Simulation summary

Al–Si–Ti–O glass (20.6 at.% Al, 11 at.% Si, 5.1 at.% Ti and 63.2 at.% O) was studied in r²SCAN (remark: a learned potential made the glass), where its static relative permittivity ε$_{r}$ equals 7.90.
Within r²SCAN, Hf–La–Sr–Si–O glass (20.5 at.% Hf, 8.3 at.% La, 4 at.% Sr, 3.2 at.% Si and 64 at.% O) (remark: a learned potential made the glass) is found to have a static relative permittivity ε$_{r}$ of 18.3.
Nb–Hf–Y–Zr–O glass (15.3 at.% Nb, 8.3 at.% Hf, 6.4 at.% Y, 1.9 at.% Zr and 68.2 at.% O) was studied in r²SCAN (remark: a learned potential made the glass), where its static relative permittivity ε$_{r}$ equals 21.0.
In–Ge–O glass (36.2 at.% In, 3.1 at.% Ge and 60.6 at.% O) was studied in r²SCAN (remark: a learned potential made the glass), where its static relative permittivity ε$_{r}$ equals 17.7.
GaAsSe glass (atomic ratio Ga:As:Se = 11.5:39:49.5) was studied in a learned potential, where its mass density ρ$_{m}$ equals 4.463 g cm⁻³, its atomic number density equals 35.21 atoms/nm³ and its average coordination number equals 2.706.
Within r²SCAN, Ge$_{3}$Se$_{7}$ glass (remark: a learned potential made the glass) is found to have a static relative permittivity ε$_{r}$ of 7.64.
Ta–Sr–O glass (24.8 at.% Ta, 6.6 at.% Sr and 68.6 at.% O) was studied in r2SCAN with HSE06's shift (remark: a learned potential made the glass), where its computed Tauc gap equals 4.73 eV and its n(633 nm) equals 2.018.
Within r²SCAN, Ta–Si–O glass (16.5 at.% Ta, 14.1 at.% Si and 69.4 at.% O) (remark: a learned potential made the glass) is found to have a static relative permittivity ε$_{r}$ of 8.83.